{"compound": "neptunium sulfide (NpS)", "space_group": "Pm3̄m", "system": "neutral vacancy on the S sublattice (V_S), cell size N_atoms = 32", "method": "r²SCAN", "electronic density of states near the Fermi level (within about 0.4 eV) [states/eV per atom]": 1.009, "degree of spin polarisation around EF [%]": 76.22, "net spin magnetic moment per cell [μ_B]": 75.71, "maximum local spin moment [μ_B]": 4.400}